Σ3 (111)[1-10] symmetric tilt CSL boundary in CsCl-type NiAl with Ni substituted by W, 1 solute atom per 0.57 nm² by RPBE (remark: not checked against measurements) -> impurity segregation energy at the most favourable site with respect to a substitutional lattice site in bulk NiAl (negative = exothermic) -0.45 eV
a-Si₃N₄ with an areal density of 4.3 per nm² for NH₂ and 4.3 per nm² for NH, reaction [CH3O3S]* + Mo(CO)6 → [CH3O3S]Mo(CO)5* + CO at a full inhibitor layer of methanesulfonic acid (bound by MeSO3H + NH2* → CH3SO3* + NH3; 3.4 per nm²), less one molecule per cell,, in-plane cell area 1.16 nm² by r2SCAN+rVV10 (remark: one patch of a glass that a learned potential made; the slab has a lower form) -> atoms-in-molecules (AIM) charge of the reacting O atom at the transition state -1.40 e, atoms-in-molecules (AIM) charge of the reacting Mo atom at the transition state 1.44 e, atoms-in-molecules (AIM) charge of the reacting C atom at the transition state 1.15 e
pristine RuAl(110), F atom (bonded to C; one of 3 alike) of intact adsorbed CF3COOH, adsorbate coverage of 1.00 per nm² by RPBE ΔSCF on r2SCAN+rVV10 geometries (remark: its lab check passed, but had no case like this) -> EB(F 1s) (EF = 0, calibrated to one experimental line) 687.71 eV
hexagonal silicon carbide [P6₃mc], substitutional Ga on the Si site at the (5,3) triple Shockley stacking fault on the (0001) plane, 4H, Zhdanov symbol read toward the Si-face, q = -1, referenced to its hexagonal site in bulk on the low-energy side of the polar stacking fault by r2SCAN (VASP) (remark: not checked against measurements; uncertain by about 0.01 eV from the potential step across the fault) -> site energy at 0.9 Å from the fault center toward the anion face (cubic stacking) 0.139 eV, site energy at 1.6 Å from the fault center toward the cation face (hexagonal stacking) 0.065 eV, site energy at 3.5 Å from the fault center toward the anion face (cubic stacking) 0.206 eV, segregation energy in a cubic-stacked layer 4.1 Å from the fault centre towards the cation face 0.122 eV, site energy at 13.5 Å from the fault center toward the anion face (cubic stacking) 0.307 eV
clean (10-10)-oriented GaN surface, reaction B(C2H5)3(g) → B(C2H5)2* + C2H5* (dissociative adsorption; B(C2H5)2 goes to the N atom and C2H5 to the Ga atom) at two top atoms that surface each other across a trough (bare Ga and bare N), in-plane supercell area 1.32 nm² by transition-state theory on ωB97M-V//r2SCAN+rVV10 (remark: r2SCAN+rVV10 missed its lab check on barriers) -> log k (base 10, s⁻¹) referenced to the adsorbed state, T = 700 °C 10.6, log k (base 10, s⁻¹) referenced to the adsorbed state, T = 900 °C 11.1, log k (base 10, s⁻¹) referenced to the adsorbed state, T = 1100 °C 11.4
surface step CHCHCHCHC* + O* → CCHCHCHC* + OH* on the (111) face of iridium by RPBE//rev-vdW-DF2 (remark: a much lower path may exist) -> ΔE‡ from the separately adsorbed reactants 1.41 eV
GaN:Mg,Hf (25 and 25 cat%, respectively), layered hexagonal structure with the layers fixed flat, cell and ions relaxed to zero stress, single Ga₂₄Mg₁₂Hf₁₂N₄₈ SQS cell by r2SCAN+rVV10 -> mean net Bader charge of Ga 1.67 e, mean net Bader charge of Mg 1.71 e, mean net Bader charge of Hf 2.35 e, mean net Bader charge of N -1.85 e
bare (-111) surface of the monoclinic polymorph of ZrO₂, ordered monolayer of the thiol C11H24S (R-SH → RS* + H*, R = undecyl, H* on a surface anion), surface density 2.25 molecules per nm², 1 in each cell by BEEF-vdW on rev-vdW-DF2 geometries (remark: this kind of calculation missed its lab check; such changes were mostly too negative) -> work function shift ΔΦ on coating (vacuum-level step, excluding band bending) -0.63 eV
gas-phase ion-pair formation e⁻ + SnCl2(OtBu) → SnCl(OtBu)⁺ + Cl⁻ + e⁻ by B2GP-PLYP-D3(BJ)//ωB97X-D3(BJ) (remark: not checked against measurements) -> thermochemical threshold Eth(0 K) 7.29 eV
tetragonal molybdenum disilicide [I4/mmm], freestanding 1.17 nm (001) film, slab of 9 atomic layers cleaved to leave Si 1.29 Å above the underlying Mo plane on each face, upper face carrying an ordered array of 9.7 Cl adatoms per nm² by r2SCAN -> Cl height above the topmost atom of the film 2.04 angstrom, closest contact distance from adsorbed chlorine to any silicon atom 2.04 angstrom
gaseous Sb(SiH3)⁻, doublet, anion of: (silyl)antimony by ωB97X-D3(BJ) -> Hirshfeld charge of the antimony atom -0.64 e, Hirshfeld partial charge on the silyl ligand -0.36 e, Hirshfeld spin population on the Sb atom 0.89, Hirshfeld-partitioned spin population of the silyl substituent 0.11
Mg_Al point defect in a-Al₂O₃ sandwiched by Ru(0001) contacts, site coordinated to 3 O and 2 Ru, 2.4 Å from the electrode's surface plane at interface 1, 10.5×10¹³ cm⁻² by LAK (remark: one site in one model) -> electron transfer to the electrode from the defect (QTAIM/Bader), number of electrons -0.40, Bader charge of the Mg atom 1.69 e
bare Mo(110), C atom (bonded to 3 C) of intact adsorbed Pt(MeCp)Me3, coverage 0.89 per nm² by PBEsol ΔSCF on r2SCAN+rVV10 geometries (remark: not checked against measurements; partly dissociated, with a bond stretched by over 18%) -> core-level C 1s binding-energy shift (relative to C bonded to 3 C and Pt in gaseous Pt(MeCp)Me3, after adding the adsorbate-free surface's work function) -1.95 eV
TiN(001)/a-SiO₂/TiN(001) MIM structure with 1.7 added oxygen atoms per nm², mean line of the regular N atoms inside the electrode in a stack by PBEsol on r2SCAN geometries (remark: one small model of the interface) -> SD of the initial-state N 1s CLS over atomic sites 0.04 eV
free-standing (110) film of 14 cation layers cut from zinc blende (F-43m) ZnO, Miller indices referred to a 4.5 × 4.5 × 4.5 Å cell, clean surface by PBEsol on r2SCAN+rVV10 geometries (remark: not checked against measurements) -> γ_surf (mean of both faces) 1.03 J/m², total energy with respect to the bulk wurtzite structure (space group P63mc) 148.6 meV per cation, energy of the crystal that it was cut from relative to the bulk wurtzite (P63mc) phase 13.9 meV per cation, magnitude of the vacuum-level step across the film 0.00 eV
clean Cu(100), aniline adsorbed, in-plane cell area 1.01 nm² by optB88-vdW//r2SCAN+rVV10 (remark: not checked against measurements) -> molecular ΔE_ads (negative for binding) -0.91 eV
amorphous form of HfOF₂, reaction HfBr* + F* + HBr(g) → HfBr2* + HF(g) at a top Hf atom (originally bonded to 6 F), 1.39 nm² slab cell by ωB97M-V//r2SCAN+rVV10 (remark: not checked against measurements; one site of one small amorphous model) -> reaction energy ΔE for taking up the ligand 0.07 eV
α-Al₂O₃(0001) slab with a fluorinated surface holding 15.3 F per nm², reaction Al* + 3 F* + Zn(C2H5)2(g) → Al vacancy + AlF2(C2H5)(g) + ZnF(C2H5)(g) at a top Al atom (originally bonded to 3 O and 3 F), 1.37 nm² slab cell by ωB97M-V//r2SCAN+rVV10 (remark: r2SCAN+rVV10 missed its lab check on which materials etch) -> total reaction energy per atom removed 5.20 eV
amorphous In-Ga-Zn oxide (In:Ga:Zn = 4:1:1), In atom (neighbours O at 2.15, 2.16, 2.18, 2.26, 2.28 and 2.31 Å; nearest metal In at 3.14 Å; 2.4 Å from the defect) at an O vacancy holding one H (charge 0; as H on metal; the missing O was bonded to 1 In and 2 Ga; nearest metals In at 1.9 Å, Zn at 2.0 Å, In at 2.4 Å, In at 2.5 Å and Ga at 3.4 Å) by HSE06 on r2SCAN geometries (remark: not checked against measurements; a learned potential made the glass; the structure isn't a minimum in HSE06; this method's Ga and In couplings were 30 to 70% too small in two measured radicals; the isotropic part lacks core polarization; this form is never the stable one in HSE06) -> isotropic ¹¹⁵In HFCC -30.5 MHz, ¹¹⁵In HFCC (smallest-magnitude principal component) -28.8 MHz, middle eigenvalue of the In-115 hyperfine matrix (ordered by magnitude) -30.9 MHz, ¹¹⁵In hyperfine interaction along the principal axis of strongest coupling -31.8 MHz
gas-phase dissociative ionization e⁻ + C2F5CH=CH2 → C2F5⁺ + C2H3 + 2 e⁻, parent molecule: 3,3,4,4,4-pentafluoro-1-butene by B2GP-PLYP-D3(BJ)//ωB97X-D3(BJ) (remark: this method's mean absolute error is over its lab check's limit) -> thermochemical threshold Eth(0 K) 13.77 eV
surface step CH₂C(O)CHCCHC* + O* → CHC(O)CHCCHC* + OH* on the (0001) face of ruthenium by r2SCAN+rVV10//rev-vdW-DF2 (remark: not checked against measurements) -> ΔE_rxn (species adsorbed separately) 1.00 eV
monoclinic hafnia, vanadium-on-hafnium substitution, direction-averaged, q = +1, n_def = 1e20 cm⁻³, carrier-phonon scattering not included by PBEsol (partly with r2SCAN force constants) + T-matrix and Boltzmann transport (remark: the same calculation in r2SCAN missed its lab check on dopants that give free carriers; the defect's scattering is probably a little low; the host's anharmonic force constants fit less well than usual) -> κL reduction at 300 K 14 %, increase in inverse thermal conductivity at 300 K 13 m K/kW
amorphous-phase InGaZnO₄, Zn atom (bonded to 4 O; 3.84 Å from the defect) at an O vacancy holding one H (charge -1; as H on metal; the missing O was bonded to 1 Ga and 3 Zn; nearest metals Zn at 1.8 Å, Zn at 1.9 Å, Zn at 2.0 Å, Ga at 3.0 Å and In at 3.3 Å) by HSE06 on r2SCAN geometries (remark: such values missed their lab check; a learned potential made the glass; it may ionize in a larger cell; metals trap two of the electrons, and in HSE06 such forms are almost never as stable as charge +1) -> ⁶⁷Zn quadrupole coupling C_Q (eQV_zz/h) -16.3 MHz
α-AlF3(01-12) at its fivefold site, reaction Al* + F* + Ga(NMe2)3(g) → Al(NMe2)* + GaF(NMe2)2(g) at a top Al atom (originally bonded to 5 F), 1.92 nm² cell by ωB97M-V//r2SCAN+rVV10 (remark: not checked against measurements; a state may be metastable) -> reaction energy ΔE for taking up the ligand 0.43 eV